Simulation summary

r²SCAN+rVV10 with HSE06 band edges run on cubic Mg3CdTe4 [P-43m, #215], Cd-site Sn, ordered phase of the alloy (remark: such peaks were too low in GaN) finished: emission peak if radiative (electron capture at charge +1) = 1.15 eV
r²SCAN+rVV10 with HSE06 band edges run on orthorhombic germanium selenide, Ge-site Sc (remark: such peaks were too low in GaN; this method missed its lab check on levels) finished: emission peak if radiative (hole capture at charge -1) = 0.55 eV